Computed values

Formula  Symmetry  System  Functional  Remark  Net spin moment of the cell [μB]  Largest spin moment on one atom [μB]
In₅GaPAs₅  P3m1  neutral As on the In site (As_In) (site 5 of 5), 36 atoms per supercell  DFT (r2SCAN)  doubtful  0.125  0.018
thortveitite (scandium disilicate)  -  Sn-on-Sc substitution (Sn_Sc), 1 in every 10 substituted  DFT (r2SCAN)  -  1  0.185